Simulation summary

formula; case; method; remark; result
oxidation of the Si–Ge bond in the SiGe cluster model SiF3-Ge(SiH3)3 by HO2⁻ in water; microsolvated by 3 additional H2O, etchant at 1 M, multistep oxidative route, not the lowest identified; r²SCAN-D4/SMD//B3LYP-D4; "this method missed its lab check; ωB97M-V's barriers for Ge and SiGe are far above those from measured etch rates"; Gibbs energy of activation at 25 °C taken as the largest increase from the reactants or any preceding minimum 18.1 kJ/mol
the aqueous cleavage of the Si-O bond of Si(OH)3-OSi(OH)3 (a cluster model of SiO2) by water; 6 further explicit waters, in pure water, associative path; ωB97M-V/C-PCM//B3LYP-D4; this method missed its lab check; "Gibbs energy of activation at 25 °C taken as the largest increase from the reactants or any preceding minimum 85.8 kJ/mol; log10 of the reaction rate per bond in 1/s from the Eyring equation for pure water at 25 °C -2.2"
water-induced Si–O bond rupture facilitated by aqueous NH3 in the organosilicate low-k model compound Si(CH3)2(OH)-OSi(OH)3; 3 extra explicit H2O, [etchant] = 1 M, associative pathway; PBE0-D3(BJ)/SMD//B3LYP-D4; this method missed its lab check; "Gibbs energy of activation at 25 °C taken as the largest increase from the reactants or any preceding minimum 87.9 kJ/mol; log10 of the per-bond transition state theory rate in s⁻¹ at 25 °C in 1 M etchant -2.6"
aqueous cleavage of the Ge-Ge bond of GeH-Ge at a corner of a ten-atom germanium cage capped with H, as on a (111) face (a cluster model of germanium), by HF2⁻; 3 additional explicit water molecules, 1 M etchant, direct pathway without adduct formation; LC-ωPBE-D3(BJ)/SMD//B3LYP-D4; "this method missed its lab check; rough, as its top isn't a saddle; ωB97M-V's barriers for Ge and SiGe are far above those from measured etch rates"; "Gibbs energy of activation at 25 °C taken as the largest increase from the reactants or any preceding minimum 180.8 kJ/mol; log10 of the per-bond transition state theory rate in s⁻¹ at 25 °C in 1 M etchant -18.9"
aqueous cleavage of the Ga-O bond of Ga(OH)2(H2O)-OZn(OH)(H2O)2 (a cluster model of an oxide of In, Ga, Zn or Sn, such as IGZO or ITO) by HF with H3O⁺; pathway with the new ligand coordinating to the metal first, 3 additional explicit waters, preformed etchant complex at 1 mol/L; PBE0-D3(BJ)/SMD//B3LYP-D4; "this method missed its lab check; the metal has fewer neighbors than in many solids, so may react far more easily than its film; the metal may hold too few waters; ωB97M-V's barriers on metals are below measured ones; forms with a further bridge, which can be much lower, were left out"; "Gibbs energy of activation at 25 °C taken as the largest increase from the reactants or any preceding minimum 46.7 kJ/mol; log10 of the Eyring rate constant per bond (s⁻¹) at 25 °C and 1 M preassociated etchant 4.6"
Si-Si bond cleavage by aqueous HF2⁻ at SiH2-SiH2 in the SiH2(SiH2)5 ring cluster model of amorphous silicon; 3 additional explicit water molecules, 1 M etchant, associative pathway, not the lowest path found; ωB97M-V/SMD//B3LYP-D4; this method missed its lab check; Gibbs energy of activation at 25 °C taken as the largest increase from the reactants or any preceding minimum 109.4 kJ/mol
oxidative reaction between the ClO⁻ ion and the Si–H bond of Si(SiH3)2(OH)–H (a molecular model of silicon) in aqueous medium; 3 additional explicit water molecules, 1 M etchant, stepwise oxidation; PBE0-D3(BJ)/SMD//B3LYP-D4; "this method missed its lab check; only the oxidant's O transfer was searched, and its Cl transfer may be much faster"; "Gibbs energy of activation at 25 °C taken as the largest increase from the reactants or any preceding minimum 54.8 kJ/mol; log10 of the per-bond transition state theory rate in s⁻¹ at 25 °C in 1 M etchant 3.2"
Sn–O bond cleavage in SnF3-OSn(OH)3 (a cluster model of SnO2) by HCl in aqueous solution; pathway with the new ligand coordinating to the metal first, 3 additional explicit waters, preformed etchant complex at 1 mol/L; ωB97M-V/SMD//B3LYP-D4; "this method missed its lab check; the metal has fewer neighbors than in many solids, so may react far more easily than its film; the metal may hold too few waters; ωB97M-V's barriers on metals are below measured ones; forms with a further bridge, which can be much lower, were left out"; "Gibbs energy of activation at 25 °C taken as the largest increase from the reactants or any preceding minimum 67.1 kJ/mol; log10 of the Eyring rate constant per bond (s⁻¹) at 25 °C and 1 M preassociated etchant 1.0"
oxidation of the Ga–As bond in the GaAs cluster model Ga(OH)2(H2O)-AsH2 by HO2⁻ in water; 3 additional explicit water molecules, 1 M etchant, stepwise oxidation; r²SCAN-D4/SMD//B3LYP-D4; "this method missed its lab check; the metal has fewer neighbors than in many solids, so may react far more easily than its film; the metal may hold too few waters; ωB97M-V's barriers on metals are below measured ones"; "ΔG‡(25 °C, largest rise from reactants or any earlier minimum, incl. off-path) 56.6 kJ/mol; log10 of the per-bond transition state theory rate in s⁻¹ at 25 °C in 1 M etchant 2.9"
the aqueous cleavage of the Si-O bond of Si(OH)3-OH by HF2⁻; 4 further explicit waters, etchant at 1 mol/L, associative path; PBE0-D3(BJ)/SMD//B3LYP-D4; this method missed its lab check; "Gibbs energy of activation at 25 °C taken as the largest increase from the reactants or any preceding minimum 51.3 kJ/mol; log10 of the per-bond transition state theory rate in s⁻¹ at 25 °C in 1 M etchant 3.8"
In–N bond cleavage in In(OH)2(H2O)-NH2 (a cluster model of InN) by H3PO4 in aqueous solution; plus 3 explicit H2O, etchant conc. 1 M, route beginning with attachment of the incoming group to the metal; ωB97M-V/C-PCM//B3LYP-D4; "this method missed its lab check; the metal has fewer neighbors than in many solids, so may react far more easily than its film; the metal may hold too few waters; ωB97M-V's barriers on metals are below measured ones"; "Gibbs energy of activation at 25 °C taken as the largest increase from the reactants or any preceding minimum 54.9 kJ/mol; log10 of the per-bond transition state theory rate in s⁻¹ at 25 °C in 1 M etchant 3.2"
Si-Si bond cleavage in Si(SiH3)(OH)2-SiH3 (a cluster model of silicon) by F⁻ in aqueous solution; etchant 1 mol dm⁻³, 1 additional explicit solvent water, associative mechanism; ωB97M-V/SMD//B3LYP-D4; "this method missed its lab check; with so few waters the barrier may be far off"; "Gibbs energy of activation at 25 °C taken as the largest increase from the reactants or any preceding minimum 15.7 kJ/mol; log10 of the per-bond transition state theory rate in s⁻¹ at 25 °C in 1 M etchant 10.0"